Calculated properties

At the GGA-PBEsol level, a (11-20)-oriented Ni3Ag3Sn2 surface (R-3m, no. 166) (6.5 Å film) shows a surface energy per unit area of 1.12 J/m^2.
At the r2SCAN+rVV10 level, a (11-20)-oriented KCrO2 surface (P6_3/mmc, no. 194) (7.6 Å film) (remark: not the ground state; doubtful: it includes the strain energy of another functional's geometry) shows a surface energy per unit area of 1.43 J/m^2.
At the HSE12 level, a (11-20)-oriented TiTa2NbMo4 surface (R-3m, no. 166) (11.3 Å film) (remark: doubtful: it includes the strain energy of another functional's geometry) shows a surface energy per unit area of 2.79 J/m^2.
According to GGA-PBEsol, a (100)-oriented LaNiRhSn2 surface (P4/nmm, no. 129) (4.4 Å film) has a surface energy per unit area of 1.12 J/m^2.
According to GGA-PBEsol, the (100) surface of CePtSi (I41md) (4.1 Å film) has a surface energy per unit area of 1.58 J/m^2.
According to r²SCAN, a (110)-oriented GaSn2Sb surface (I-42d, no. 122) (4.5 Å film) has a surface energy per unit area of 0.59 J/m^2.
According to HISS, a (11-20)-oriented BaNi2Si surface (R-3m, no. 166) (12.0 Å film) (remark: doubtful: it includes the strain energy of another functional's geometry) has a surface energy per unit area of 0.98 J/m^2.
At the MACE-MPA-0 (machine-learned potential) level, a (100)-oriented PtAg3 surface (I4/mmm, no. 139) (8.1 Å film) shows a surface energy per unit area of 1.01 J/m^2.
At the LDA level, a (100)-oriented Cs2TiClBr5 surface (I4mm, no. 107) (7.5 Å film) (remark: doubtful: it includes the strain energy of another functional's geometry) shows a surface energy per unit area of 0.13 J/m^2.
At the LDA level, a (110)-oriented MgTiIrAl surface (F-43m, no. 216) (4.4 Å film) (remark: doubtful: it includes the strain energy of another functional's geometry) shows a surface energy per unit area of 1.78 J/m^2.
At the PET-OMat-S (machine-learned potential) level, the (110) surface of CoPtNi2Al4 (P4mm) (10.2 Å film) shows a surface energy per unit area of 1.54 J/m^2.
At the SevenNet-0 (machine-learned potential) level, a (010)-oriented double perovskite In2MnNiO6 surface (10.6 Å film) shows a surface energy per unit area of 1.04 J/m^2.